Calculated properties

- Y5RuIn4 in P4/mmm, neutral In vacancy (12-fold site), 40-atom cell: PBEsol density of electronic states g(E) within roughly 0.4 eV on either side of the Fermi level 0.640 states/eV per atom
- D019 MoCo3 in P63/mmc, Zn substituting for Co, 1 in 18: HSE06 density of electronic states g(E) within roughly 0.4 eV on either side of the Fermi level 0.533 states/eV per atom, spin polarization P close to the Fermi level 11.79 %, net spin magnetic moment per cell 29.84 μB, maximum atom-resolved spin moment 1.930 μB
- trigonal Pt4SSe7 in #156: r²SCAN+SOC density of electronic states g(E) within roughly 0.4 eV on either side of the Fermi level 0.183 states/eV per atom
- monoclinic Ti5GeSb2 in #15, substitutional In impurity at the Ge site (In_Ge), 1 out of 4: LDA density of electronic states g(E) within roughly 0.4 eV on either side of the Fermi level 0.944 states/eV per atom